{"formula": "Pt5Sc3", "sg": "P4/mmm", "xc": "DFT (PBE)", "energy of formation [eV per atom]": -1.09}
{"formula": "Ir3Y", "sg": "Pm-3m", "xc": "DFT (PBE)", "energy of formation [eV per atom]": -0.39}
{"formula": "Cs2CoTlH6", "sg": "Fm-3m", "xc": "r2SCAN meta-GGA", "energy of formation [eV per atom]": -0.12}
{"formula": "NaLu3CO3", "sg": "Pm-3m", "xc": "r2SCAN meta-GGA", "energy of formation [eV per atom]": -2.54}
{"formula": "PdNiRb2Cl6", "sg": "Fm-3m", "xc": "r²SCAN+rVV10", "energy of formation [eV per atom]": -1.49}
{"formula": "NaCrO6S", "sg": "P21/m", "xc": "r²SCAN+U", "energy of formation [eV per atom]": -1.75}
{"formula": "Rh3MnSi2", "sg": "P21/m", "xc": "r2SCAN meta-GGA", "energy of formation [eV per atom]": -0.78}
{"formula": "LuCs2O2F", "sg": "Cmcm", "xc": "HSEsol", "energy of formation [eV per atom]": -2.66}